DFT results

| formula | symmetry | theory | remark | formation energy [eV per atom] | measured |
|---|---|---|---|---|---|
| YRhAl4Ge2 | R-3m | PET-OMAD-S (machine-learned potential) | - | -0.60 | - |
| rhombohedral intermetallic Nb4Rh | R-3m, No. 166 | DFT (LDA) | doubtful: it includes the strain energy of another functional's geometry | -0.14 | - |
| tetragonal intermetallic Sc2Cu2Bi | P4/mbm, No. 127 | DFT (r2SCAN) | - | -0.40 | - |
| tetragonal ruthenium iridium oxide RuIrO4 | I4_1md, No. 109 | r2SCAN+rVV10 | - | -1.12 | - |
| tetragonal intermetallic Nb4Ir5 | I4/mmm, No. 139 | TM | doubtful: it includes the strain energy of another functional's geometry | -0.49 | - |
| AuSb2F12 | P-1 | rev-vdW-DF2 | - | -1.99 | - |
| orthorhombic cadmium mercury sulfide Cd3Hg2S5 | Imm2, No. 44 | DFT (PBEsol) | - | -0.44 | - |
| monoclinic Bi2La4AsN2 | C2/m, No. 12 | r2SCAN+SOC | doubtful: it includes the strain energy of another functional's geometry | -1.39 | - |
| monoclinic Zn2Cd3MgTe2Se4 | Cm, No. 8 | DFT (r2SCAN) | - | -0.78 | - |
| tetragonal magnesium scandium iridium boride Mg2Sc2Ir4B | I4/mmm, No. 139 | GAM | doubtful: it includes the strain energy of another functional's geometry | -0.42 | - |
| tetragonal barium silver indium selenide BaAg2InSe4 | I-42m, No. 121 | DFT (LDA) | doubtful: it includes the strain energy of another functional's geometry | -0.69 | - |
| Li2TiO3 | C2/c | DFT (r2SCAN) | - | -2.93 | Li2TiO3 (A): formation enthalpy -1670.7 kJ/mol (298 K) |